Calculated properties

SOGGA run on Mg-Y-Al compound MgYAl [P63/mmc], (10-10) facet, film thickness 13.1 Å finished: work function φ = 3.52 eV
HSE06 run on scandium tin oxide Sc3SnO [P4/mbm], (100) facet, film thickness 9.2 Å finished: work function φ = 2.62 eV
r2SCAN+SOC run on Ba-Zn-Al compound Ba2ZnAl [R3m], (11-20) facet, film thickness 4.5 Å finished: work function φ = 2.40 eV
LDA run on 2H-VS2, isolated sheet, 3 ML (remark: doubtful) finished: work function φ = 6.24 eV
r2SCAN run on lanthanum nickel silicide La3Ni4Si2 [C2/m], (010) facet, film thickness 8.0 Å finished: work function φ = 3.45 eV
r2SCAN+SOC run on Ta-Pt-Pd compound Ta2PtPd4 [C2/m], (100) facet, film thickness 8.9 Å finished: work function φ = 4.49 eV
r2SCAN+D3(BJ)-ATM run on SrRh2B2 [Fddd], (010) surface, 7.0 Å film finished: work function φ = 3.77 eV
r2SCAN+rVV10 run on Nb7Fe6 mu phase, (10-11) facet, film thickness 4.2 Å finished: work function φ = 4.08 eV
HISS run on ScCuGe [P-62m], (10-10) surface, 5.6 Å film finished: work function φ = 3.28 eV
vdW-DF3-opt2 run on Ti-Ta-W-Mo compound TiTa2W2Mo4 [C2/m], (100) facet, film thickness 12.8 Å finished: work function φ = 4.52 eV
r2SCAN+D4 run on La-Zn-Al compound LaZnAl [Imm2], (100) facet, film thickness 9.2 Å finished: work function φ = 3.39 eV
r2SCAN+SOC run on Sr-Mg-Rh compound SrMg2Rh [Cmcm], (001) facet, film thickness 12.0 Å finished: work function φ = 3.30 eV